First-principles data

The reaction HfH2* + 2 F* → Hf vacancy + HfH2F2(g) at a top Hf atom (originally bonded to 6 F; already out on the surface, 6.3 Å from its lattice site) on fluorinated monoclinic HfO2(-111), with 18.3 F per nm² (in a rebuilt form of the surface, 1.31 nm² cell) was studied in rev-vdW-DF2//r2SCAN+rVV10 (remark: not checked against measurements; includes a rearrangement of the surface; the surface has many rebuilt forms, and lower ones may exist; the surface is metastable, as it has a lower form), where its desorption energy (E_des) of the etch product equals 2.07 eV.